Relaxed structures from a DFT study of P on Si's site next to Zr on Si's site in SiO2 (P3221)

They can include metastable forms and reference structures, such as a clean host or a free molecule. Learned potentials proposed many of the starting structures, and made any amorphous part.

A periodic cell (O96PSi46Zr, charge +1), relaxed in HSE06:
144
Lattice="-12.4556 4.3147 0 -2.4911 -12.9442 0 7.4733 4.3147 10.9336" pbc="T T T"
Si -6.17 -10.673 0.009
Si -8.546 -6.395 0.033
Zr -13.526 -6.192 0.031
Si -11.17 -2.138 0.029
Si -1.238 -2.058 0.006
O -2.233 -6.129 0.609
O -4.752 -10.436 0.734
O -7.1 -6.093 0.666
O -4.764 -1.83 0.715
O -7.268 2.508 0.71
O -12.267 2.567 0.686
O -11.807 -5.886 0.803
O -9.768 -1.833 0.756
O -9.795 1.839 1.019
O -12.244 -2.634 1.123
O -7.258 -2.515 1.104
O -2.281 -2.519 1.144
O -4.764 1.84 1.119
O -9.486 -6.926 1.241
O -4.664 -6.805 1.192
O -2.307 -11.141 1.339
Si -1.225 -6.621 1.773
Si -8.659 -2.259 1.85
Si -3.715 -2.292 1.846
Si -11.2 2.073 1.784
Si -6.178 2.085 1.839
Si -3.782 -10.893 1.94
Si -10.899 -6.589 1.936
Si -6.114 -6.571 1.853
O -1.752 -8.003 2.44
O -11.641 -7.94 2.427
O -6.629 -7.943 2.52
O 0.784 -3.616 2.474
O -6.64 0.719 2.55
O -4.181 -3.662 2.558
O -9.096 -3.628 2.579
O -1.803 0.677 2.581
O -1.072 -5.459 2.887
O -8.505 -1.086 2.949
O 1.423 -1.084 2.886
O -6.063 3.265 2.931
O -3.684 -9.721 3.045
O -6.046 -5.441 3.004
O -3.621 -1.158 2.99
O -10.767 -5.583 3.178
Si -7.574 -8.613 3.644
Si -2.651 -8.631 3.635
Si -0.126 -4.354 3.59
Si -10.095 4.346 3.57
Si -5.118 -4.321 3.693
Si -2.691 -0.056 3.701
Si -7.568 0.013 3.666
Si -9.941 -4.329 3.757
O -3.507 -7.449 4.305
O -1.044 -3.262 4.343
O 1.433 1.149 4.259
O -8.461 -7.481 4.374
O -10.97 -3.276 4.401
O -6.052 -3.208 4.392
O -3.621 1.028 4.436
O -8.503 1.121 4.366
O -1.699 -9.308 4.747
O 0.834 -5.059 4.675
O -4.157 3.596 4.746
O -9.178 3.658 4.692
O -1.708 -0.75 4.776
O -6.624 -0.683 4.78
O -4.205 -4.986 4.853
O -8.948 -4.914 4.888
Si -8.653 2.33 5.424
Si 1.28 2.253 5.426
Si -8.606 -6.356 5.52
Si -3.647 -6.361 5.472
Si 1.317 -6.381 5.452
Si -1.161 -2.1 5.453
Si -6.179 -2.049 5.503
Si -3.709 2.24 5.493
O -7.221 2.717 6.059
O -2.243 -6.076 6.198
O -4.751 -1.853 6.249
O -9.727 -1.759 6.163
O 0.256 -1.807 6.154
O -2.29 2.483 6.213
O 2.692 2.496 6.156
O -7.193 -6.175 6.285
O 0.202 1.737 6.514
O -4.682 -6.949 6.577
O 0.247 -6.819 6.574
O -2.219 -2.576 6.589
O -7.243 -2.464 6.642
O 2.769 -2.445 6.576
O -4.793 1.834 6.612
O -7.247 6.14 6.571
Si -6.243 2.167 7.215
Si -6.085 -6.71 7.295
Si -1.163 -6.562 7.296
Si -3.622 -2.298 7.29
Si -8.69 -2.212 7.308
Si 1.336 -2.229 7.282
Si -1.188 1.996 7.285
Si 3.776 2.073 7.271
O -6.901 0.819 7.788
O -4.055 -3.776 7.948
O -1.661 -7.932 7.984
O 3.303 -7.892 8.024
O 0.862 -3.606 7.975
O -1.674 0.628 8.003
O 3.324 0.717 8.014
O -4.087 4.957 8.107
O -5.831 -5.494 8.4
O -1.016 -5.411 8.417
O 3.853 -5.37 8.435
O 1.444 -1.075 8.404
O -0.997 3.151 8.4
O -6.088 3.255 8.393
O 3.892 3.261 8.357
O -3.505 -1.232 8.492
P -4.953 -4.415 9.013
Si -7.762 0.2 8.994
Si 2.338 -8.612 9.101
Si -0.06 -4.304 9.1
Si 2.355 0.048 9.118
Si -0.091 4.288 9.088
Si -2.568 -0.065 9.155
Si -5.118 4.278 9.163
O -5.851 -3.367 9.615
O 3.729 -3.04 9.7
O 1.409 -7.522 9.833
O -1.004 -3.21 9.816
O -3.528 1.031 9.835
O 1.386 1.162 9.763
O -6.039 5.404 9.843
O -1.067 5.392 9.768
O -4.064 -5.023 10.102
O -6.716 -0.312 10.11
O 0.873 -4.987 10.22
O 5.753 3.603 10.204
O -1.639 -0.73 10.29
O 3.247 -0.578 10.314
O -4.223 3.532 10.269
O 0.824 3.663 10.256
Si 3.758 -1.979 10.924
Si 1.285 2.271 10.93
Si -1.173 6.512 10.905

A periodic cell (O96PSi46Zr, charge +1), relaxed in DD-r2SCAN (41.7% exact exchange):
144
Lattice="-12.2604 4.2471 0 -2.4521 -12.7414 0 7.3562 4.2471 10.7833" pbc="T T T"
Si -6.057 -10.49 0.008
Si -8.404 -6.284 0.033
Zr -13.302 -6.068 0.031
Si -10.987 -2.086 0.022
Si -1.202 -2.008 0.002
O -6.951 -6.009 0.627
O -2.17 -6.029 0.569
O -12.018 2.51 0.63
O -4.623 -10.284 0.683
O -9.571 -1.806 0.705
O -4.642 -1.798 0.662
O -7.1 2.473 0.656
O -11.57 -5.79 0.763
O -12.019 -2.59 1.134
O -7.095 -2.482 1.124
O -9.583 1.794 1.059
O -4.637 1.805 1.145
O -4.555 -6.714 1.195
O -2.197 -2.482 1.161
O -9.296 -6.83 1.256
O -2.226 -10.995 1.357
Si -1.205 -6.539 1.743
Si -6.007 -6.502 1.825
Si -8.511 -2.254 1.819
Si -3.644 -2.282 1.815
Si -11.009 2.01 1.761
Si -6.067 2.027 1.81
Si -3.706 -10.761 1.908
Si -10.717 -6.51 1.91
O -1.746 -7.924 2.364
O -11.484 -7.847 2.356
O 0.748 -3.605 2.41
O -6.54 -7.869 2.455
O -4.137 -3.651 2.478
O -8.977 -3.623 2.499
O -1.797 0.613 2.505
O -6.565 0.663 2.47
O -1.09 -5.415 2.882
O -8.399 -1.118 2.944
O 1.374 -1.106 2.879
O -5.992 3.169 2.927
O -3.646 -9.616 3.027
O -5.969 -5.403 2.992
O -3.594 -1.187 2.982
O -10.63 -5.53 3.163
Si -0.162 -4.288 3.543
Si -9.964 4.278 3.517
Si -7.482 -8.482 3.596
Si -2.635 -8.505 3.576
Si -5.057 -4.262 3.636
Si -2.683 -0.059 3.647
Si -7.476 0.005 3.611
Si -9.817 -4.264 3.698
O -3.479 -7.308 4.202
O -1.069 -3.169 4.239
O 1.385 1.161 4.174
O -8.358 -7.326 4.272
O -10.823 -3.182 4.294
O -5.977 -3.133 4.295
O -8.397 1.133 4.266
O -3.601 1.057 4.321
O -1.691 -9.129 4.709
O 0.78 -4.939 4.659
O -6.537 -0.641 4.74
O -9.049 3.64 4.654
O -4.119 3.584 4.73
O -4.147 -4.878 4.809
O -8.84 -4.801 4.847
O -1.723 -0.698 4.757
Si -8.508 2.311 5.345
Si 1.307 -6.26 5.377
Si -8.458 -6.236 5.439
Si -3.57 -6.25 5.387
Si -6.069 -2.004 5.423
Si -1.142 -2.048 5.377
Si -3.644 2.22 5.416
Si 1.275 2.238 5.353
O -7.066 2.666 5.943
O 0.288 -1.78 6.028
O -9.528 -1.726 6.04
O 2.701 2.462 6.034
O -7.028 -6.073 6.145
O -2.151 -5.992 6.063
O -4.633 -1.83 6.127
O -2.212 2.429 6.087
O -4.557 -6.843 6.515
O 0.299 -6.726 6.528
O -2.142 -2.549 6.538
O 2.762 -2.405 6.514
O 0.249 1.713 6.467
O -7.083 6.038 6.522
O -7.088 -2.436 6.579
O -4.679 1.789 6.555
Si -6.138 2.099 7.113
Si -5.975 -6.629 7.183
Si -1.129 -6.491 7.193
Si -3.555 -2.292 7.196
Si -8.543 -2.202 7.203
Si 1.32 -2.216 7.177
Si -1.159 1.938 7.187
Si 3.732 2.012 7.171
O -6.819 0.758 7.64
O -1.656 -7.856 7.835
O -4.015 -3.758 7.818
O 0.824 -3.591 7.829
O 3.223 -7.813 7.87
O -1.665 0.572 7.864
O 3.247 0.654 7.859
O -4.057 4.833 7.94
O -5.764 -5.453 8.319
O -1.026 -5.37 8.333
O 1.384 -1.095 8.318
O -1.019 3.066 8.319
O -6.025 3.152 8.312
O 3.808 3.156 8.288
O 3.773 -5.33 8.353
O -3.476 -1.253 8.41
P -4.912 -4.35 8.893
Si 4.591 -4.053 8.864
Si 2.277 -8.483 8.976
Si -0.086 -4.243 8.973
Si -2.551 -0.073 9.032
Si 2.288 0.042 8.987
Si -5.068 4.205 9.027
Si -0.12 4.218 8.96
O -5.803 -3.286 9.439
O 3.64 -2.959 9.529
O -1.019 -3.132 9.649
O 1.343 1.18 9.591
O -1.075 5.349 9.594
O 1.36 -7.371 9.66
O -3.5 1.041 9.666
O -5.973 5.353 9.662
O -4.045 -4.907 10.009
O -6.633 -0.255 9.995
O 0.838 -4.874 10.114
O 0.782 3.64 10.146
O 5.65 3.589 10.102
O -1.628 -0.689 10.182
O 3.171 -0.539 10.197
O -4.175 3.514 10.154
Si 3.703 -1.933 10.767
Si 1.279 2.255 10.776
Si -1.141 6.43 10.756
